Simulation summary

CZTS (#39)
functional: r2SCAN
electronic DOS in a window of about ±0.4 eV centered on the Fermi energy: 0.210 states/eV per atom
energy per atom referenced to the I-4 atomic arrangement: 85.19 meV atom⁻¹

Cr2N (Pbcn)
functional: HSE06
electronic DOS in a window of about ±0.4 eV centered on the Fermi energy: 0.660 states/eV per atom

Hf4GaO8 (F-43m), -1.5% biaxial strain in the (001) plane
functional: LDA
electronic DOS in a window of about ±0.4 eV centered on the Fermi energy: 0.220 states/eV per atom

Mo2Si3 (#116)
functional: PBEsol
electronic DOS in a window of about ±0.4 eV centered on the Fermi energy: 0.560 states/eV per atom